PrCr2B6 (space group Immm) | DFT-r2SCAN (remark: metallic, and in good metals electrons carry most of the heat) | B/G: 1.08 | vl: 8.69 km/s | shear-wave speed cs: 5.59 km/s | vm: 6.14 km/s | Debye temp.: 860 K | glass limit of κ_lat: 2.4 W/m-K
LaY2ScBi4 (space group P2/m) | r2SCAN+rVV10 (remark: metallic, and in good metals electrons carry most of the heat) | B/G: 1.72 | vl: 3.63 km/s | shear-wave speed cs: 2.08 km/s | vm: 2.31 km/s | Debye temp.: 218 K | glass limit of κ_lat: 0.44 W/m-K
Mg14InAl (space group P4/mmm) | DFT-r2SCAN (remark: metallic, and in good metals electrons carry most of the heat) | B/G: 1.80 | vl: 5.71 km/s | shear-wave speed cs: 3.23 km/s | vm: 3.59 km/s | Debye temp.: 381 K | glass limit of κ_lat: 0.86 W/m-K
zinc vanadium fluoride ZnVF6 (space group P-1) | r2SCAN+U | B/G: 1.04 | vl: 4.00 km/s | shear-wave speed cs: 2.60 km/s | vm: 2.85 km/s | Debye temp.: 368 K | glass limit of κ_lat: 0.96 W/m-K
strontium aluminum ruthenium oxide Sr4AlRuO8 (space group Cmmm) | DFT-r2SCAN | B/G: 1.71 | vl: 6.62 km/s | shear-wave speed cs: 3.79 km/s | vm: 4.21 km/s | Debye temp.: 531 K | glass limit of κ_lat: 1.4 W/m-K
intermetallic Mg2Zr (space group I4/mmm) | DFT-r2SCAN (remark: metallic, and in good metals electrons carry most of the heat) | B/G: 1.43 | vl: 5.66 km/s | shear-wave speed cs: 3.40 km/s | vm: 3.76 km/s | Debye temp.: 398 K | glass limit of κ_lat: 0.88 W/m-K
cesium barium vanadium sulfide CsBaVS4 (space group Pnma) | r2SCAN+rVV10 | B/G: 2.18 | vl: 3.41 km/s | shear-wave speed cs: 1.82 km/s | vm: 2.04 km/s | Debye temp.: 198 K | glass limit of κ_lat: 0.42 W/m-K
scandium hafnium rhodium silicide Sc2HfRh3Si3 (space group Amm2) | DFT-r2SCAN (remark: metallic, and in good metals electrons carry most of the heat) | B/G: 1.94 | vl: 6.19 km/s | shear-wave speed cs: 3.42 km/s | vm: 3.81 km/s | Debye temp.: 453 K | glass limit of κ_lat: 1.2 W/m-K
intermetallic ScRh2Zn (space group P4/mmm) | DFT-r2SCAN (remark: metallic, and in good metals electrons carry most of the heat) | B/G: 2.47 | vl: 5.39 km/s | shear-wave speed cs: 2.77 km/s | vm: 3.10 km/s | Debye temp.: 376 K | glass limit of κ_lat: 1.0 W/m-K
intermetallic LaRhCu (space group Imma) | DFT-r2SCAN (remark: metallic, and in good metals electrons carry most of the heat) | B/G: 4.30 | vl: 3.95 km/s | shear-wave speed cs: 1.66 km/s | vm: 1.88 km/s | Debye temp.: 212 K | glass limit of κ_lat: 0.58 W/m-K
intermetallic Rh2IrPd (space group R-3m) | DFT-r2SCAN (remark: metallic, and in good metals electrons carry most of the heat) | B/G: 2.02 | vl: 5.52 km/s | shear-wave speed cs: 3.02 km/s | vm: 3.37 km/s | Debye temp.: 415 K | glass limit of κ_lat: 1.1 W/m-K
Nb2MoCr (space group P4/mmm) | DFT-r2SCAN (remark: metallic, and in good metals electrons carry most of the heat) | B/G: 2.77 | vl: 5.46 km/s | shear-wave speed cs: 2.69 km/s | vm: 3.02 km/s | Debye temp.: 358 K | glass limit of κ_lat: 0.95 W/m-K
NiHfON (space group P21/m) | DFT-r2SCAN | B/G: 2.75 | vl: 5.06 km/s | shear-wave speed cs: 2.50 km/s | vm: 2.81 km/s | Debye temp.: 382 K | glass limit of κ_lat: 1.2 W/m-K
yttrium phosphide Y6P5 (space group C2/m) | DFT-r2SCAN (remark: metallic, and in good metals electrons carry most of the heat) | B/G: 1.42 | vl: 5.98 km/s | shear-wave speed cs: 3.61 km/s | vm: 3.99 km/s | Debye temp.: 409 K | glass limit of κ_lat: 0.87 W/m-K
praseodymium osmium iodide Pr3OsI3 (space group P2_1/m) | r2SCAN+rVV10 | B/G: 1.69 | vl: 2.73 km/s | shear-wave speed cs: 1.57 km/s | vm: 1.74 km/s | Debye temp.: 158 K | glass limit of κ_lat: 0.30 W/m-K
Ba2Fe7O18 (space group P-1) | r2SCAN+U | B/G: 1.92 | vl: 6.25 km/s | shear-wave speed cs: 3.46 km/s | vm: 3.86 km/s | Debye temp.: 516 K | glass limit of κ_lat: 1.5 W/m-K
CaNi2(PO4)2 (space group R-3) | r2SCAN+U | B/G: 1.75 | vl: 6.24 km/s | shear-wave speed cs: 3.55 km/s | vm: 3.95 km/s | Debye temp.: 534 K | glass limit of κ_lat: 1.5 W/m-K
Ba2SrY2Cu2PtO10 (space group C2/m) | DFT-r2SCAN | B/G: 2.16 | vl: 5.26 km/s | shear-wave speed cs: 2.82 km/s | vm: 3.14 km/s | Debye temp.: 388 K | glass limit of κ_lat: 1.0 W/m-K
intermetallic Ca3YZn4 (space group P4/mmm) | DFT-r2SCAN (remark: metallic, and in good metals electrons carry most of the heat) | B/G: 1.46 | vl: 4.44 km/s | shear-wave speed cs: 2.65 km/s | vm: 2.93 km/s | Debye temp.: 303 K | glass limit of κ_lat: 0.65 W/m-K
L10-ordered FeAu | DFT-r2SCAN (remark: metallic, and in good metals electrons carry most of the heat) | B/G: 3.20 | vl: 4.02 km/s | shear-wave speed cs: 1.89 km/s | vm: 2.12 km/s | Debye temp.: 256 K | glass limit of κ_lat: 0.71 W/m-K
calcium zinc fluoride CaZn3F8 (space group Cm) | DFT-r2SCAN | B/G: 2.88 | vl: 5.35 km/s | shear-wave speed cs: 2.61 km/s | vm: 2.93 km/s | Debye temp.: 370 K | glass limit of κ_lat: 1.1 W/m-K
intermetallic LaYCu4 (space group Immm) | DFT-r2SCAN (remark: metallic, and in good metals electrons carry most of the heat) | B/G: 4.14 | vl: 3.91 km/s | shear-wave speed cs: 1.67 km/s | vm: 1.89 km/s | Debye temp.: 209 K | glass limit of κ_lat: 0.56 W/m-K
lanthanum nickel aluminum germanide La3NiAl3Ge2 (space group P-62m) | DFT-r2SCAN (remark: metallic, and in good metals electrons carry most of the heat) | B/G: 2.09 | vl: 4.57 km/s | shear-wave speed cs: 2.47 km/s | vm: 2.76 km/s | Debye temp.: 291 K | glass limit of κ_lat: 0.67 W/m-K
intermetallic BaPtZn2 (space group R3m) | DFT-r2SCAN (remark: metallic, and in good metals electrons carry most of the heat) | B/G: 3.01 | vl: 3.28 km/s | shear-wave speed cs: 1.58 km/s | vm: 1.77 km/s | Debye temp.: 182 K | glass limit of κ_lat: 0.43 W/m-K